{"compound": "(001) TaSi surface", "space_group": "P213", "system": "d_slab = 7.5 Å", "method": "GGA-PBEsol", "near-Fermi-level density of states (DOS, window half-width ≈ 0.2 eV) [states/eV per atom]": 0.515}
{"compound": "MnCo2Al", "system": "(110) slab, roughly 10 angstroms thick", "method": "LDA", "near-Fermi-level density of states (DOS, window half-width ≈ 0.2 eV) [states/eV per atom]": 1.006, "DOS spin polarization near E_F [%]": 34.11, "highest spin moment of any atom [Bohr magnetons]": 3.024}
{"compound": "(100) ZrAg2 surface", "space_group": "I4/mmm", "system": "d_slab = 8.8 Å", "method": "TM", "near-Fermi-level density of states (DOS, window half-width ≈ 0.2 eV) [states/eV per atom]": 0.719}
{"compound": "(100) V10Co surface", "space_group": "C2/m", "system": "d_slab = 10.4 Å", "method": "r²SCAN", "near-Fermi-level density of states (DOS, window half-width ≈ 0.2 eV) [states/eV per atom]": 1.165}
{"compound": "BaPdAg2", "space_group": "R-3m", "system": "(11-20) surface, 4.6 Å film", "method": "GGA-PBEsol", "near-Fermi-level density of states (DOS, window half-width ≈ 0.2 eV) [states/eV per atom]": 0.485}
{"compound": "IrPdSi2", "space_group": "P21/m", "method": "r²SCAN", "near-Fermi-level density of states (DOS, window half-width ≈ 0.2 eV) [states/eV per atom]": 0.215, "shear modulus (VRH average) [GPa]": 90.82, "modulus of elasticity (Hill average) [GPa]": 235.5, "ν_H": 0.296, "longitudinal sound speed in the polycrystalline material [km s⁻¹]": 5.582, "shear sound speed (polycrystalline) [km s⁻¹]": 3.003}
{"compound": "Ti2Nb3Ru5", "system": "(100) slab, around 13 Å thick, {211} surface in the parent cubic setting, substitutional Al on the outermost Ru sites", "method": "HSE", "near-Fermi-level density of states (DOS, window half-width ≈ 0.2 eV) [states/eV per atom]": 0.403}
{"compound": "RuFe2Al3", "space_group": "P4/mmm", "system": "(110) surface, 8.2 Å film", "method": "GGA-PBEsol", "near-Fermi-level density of states (DOS, window half-width ≈ 0.2 eV) [states/eV per atom]": 0.861, "DOS spin polarization near E_F [%]": -49.00, "highest spin moment of any atom [Bohr magnetons]": 2.087}
{"compound": "HfVSe3Te", "space_group": "Cm", "system": "2D slab, 2 ML", "method": "MS-PBEl", "near-Fermi-level density of states (DOS, window half-width ≈ 0.2 eV) [states/eV per atom]": 0.317, "DOS spin polarization near E_F [%]": 60.82, "highest spin moment of any atom [Bohr magnetons]": 1.618}
{"compound": "Hf3Ta2S2Se8", "space_group": "Cm", "system": "2D slab, 2 ML", "method": "rVV10", "near-Fermi-level density of states (DOS, window half-width ≈ 0.2 eV) [states/eV per atom]": 0.376}
{"compound": "TaPt2", "space_group": "Immm", "system": "(001) surface, 12.7 Å film", "method": "GGA-PBEsol", "near-Fermi-level density of states (DOS, window half-width ≈ 0.2 eV) [states/eV per atom]": 0.846}
{"compound": "(110) La3AuZn2 surface", "space_group": "P4/mmm", "system": "d_slab = 7.9 Å", "method": "HISS", "remark": "doubtful", "near-Fermi-level density of states (DOS, window half-width ≈ 0.2 eV) [states/eV per atom]": 0.848}
{"compound": "(11-20) Ta3MoGa2C2 surface", "space_group": "P3m1", "system": "d_slab = 4.6 Å", "method": "GGA-PBEsol", "near-Fermi-level density of states (DOS, window half-width ≈ 0.2 eV) [states/eV per atom]": 0.582}
{"compound": "SrCaNi3", "space_group": "P3m1", "method": "WC", "near-Fermi-level density of states (DOS, window half-width ≈ 0.2 eV) [states/eV per atom]": 0.893}
{"compound": "CrRh", "space_group": "Cmmm", "system": "(100) surface, 8.6 Å film", "method": "vdW-DF-C09", "near-Fermi-level density of states (DOS, window half-width ≈ 0.2 eV) [states/eV per atom]": 1.422}
{"compound": "(100) Sc2ZrIn surface", "space_group": "I4/mmm", "system": "d_slab = 10.9 Å", "method": "LDA", "near-Fermi-level density of states (DOS, window half-width ≈ 0.2 eV) [states/eV per atom]": 1.647}
{"compound": "(110) Ti2Mo2Rh surface", "space_group": "I4/mmm", "system": "d_slab = 6.6 Å", "method": "r²SCAN", "near-Fermi-level density of states (DOS, window half-width ≈ 0.2 eV) [states/eV per atom]": 1.082}
{"compound": "ordered W1.5Mo0.5Cr", "space_group": "P4/mmm", "method": "HSE12+SOC", "near-Fermi-level density of states (DOS, window half-width ≈ 0.2 eV) [states/eV per atom]": 0.204}
{"compound": "Hf2Ta2CN3", "space_group": "P-3m1", "system": "(11-20) surface, 7.7 Å film", "method": "r²SCAN+D3(BJ)", "near-Fermi-level density of states (DOS, window half-width ≈ 0.2 eV) [states/eV per atom]": 0.454}
{"compound": "Ru3CuAl8", "space_group": "Immm", "system": "(010) surface, 12.5 Å film", "method": "r²SCAN", "near-Fermi-level density of states (DOS, window half-width ≈ 0.2 eV) [states/eV per atom]": 0.186}
{"compound": "YB2C2", "space_group": "I4/mcm", "method": "GGA-PBEsol", "near-Fermi-level density of states (DOS, window half-width ≈ 0.2 eV) [states/eV per atom]": 0.171}
{"compound": "(11-20) TaVN surface", "space_group": "P3m1", "system": "d_slab = 4.5 Å", "method": "GGA-PBEsol", "near-Fermi-level density of states (DOS, window half-width ≈ 0.2 eV) [states/eV per atom]": 0.829}
{"compound": "(100) LaO2 surface", "space_group": "P-1", "system": "d_slab = 8.8 Å", "method": "HSE", "near-Fermi-level density of states (DOS, window half-width ≈ 0.2 eV) [states/eV per atom]": 0.520}
{"compound": "(100) V5Pd7 surface", "space_group": "C2/m", "system": "d_slab = 8.1 Å", "method": "HSE", "remark": "doubtful: the cells may be in different spin or electronic states, so their differences needn't come from the stated change", "near-Fermi-level density of states (DOS, window half-width ≈ 0.2 eV) [states/eV per atom]": 0.708}